| crystal | symmetry | case | theory | remark | result |
|---|---|---|---|---|---|
| originally bare a-HfO<sub>2</sub> slab with 0.8 S atoms/nm² substituted on O sites | - | reaction O(surface) + 1/2 S2(g) → S(surface) + 1/2 O2(g), 1.20 nm² cell | HSE06//r2SCAN+rVV10 | not checked against measurements; one patch of a glass that a learned potential made | average reaction energy from zero to this coverage 1.23 eV |
| surface reaction AlH(CH<sub>3</sub>)Cl_ads → AlHCl_ads + CH<sub>3</sub>_ads at the Al/Ir-terminated (110) surface of IrAl | - | - | optB88-vdW//rev-vdW-DF2 | this method puts whole depositions too far uphill; a bond is so stretched that an adsorbate may be little more than its pieces | Δ<sub>r</sub>E for separately adsorbed species 0.16 eV |
| rupture of the Si–O bond of the HSQ model compound SiH(OSiH<sub>3</sub>)<sub>2</sub>–OSiH<sub>3</sub> by the combined action of HF and H<sub>3</sub>O⁺ in aqueous media | - | 3 further explicit waters, etchant at 1 mol/L, its parts already together, associative path | ωB97M-V/C-PCM//B3LYP-D4 | this method missed its lab check; in ωB97M-V/SMD it lies below a neighboring minimum, so is no barrier from that side | Gibbs free energy of TS2 (Si–O bond cleavage) relative to the separated reactants at 25 °C 52.4 kJ mol⁻¹ |
| TiSi<sub>2</sub> | Fddd, orthorhombic | Li in solid solution, rich limits set by the pure elements or spontaneous vacancies, ignoring other compounds | r2SCAN meta-GGA | this method missed its lab check | Q (V_Si mechanism, equilibrium, Ti-rich, from the most stable site) 2.30 eV; equilibrium activation energy Q for diffusion via Si vacancies in the Si-rich limit, measured from its lowest-energy site 3.37 eV |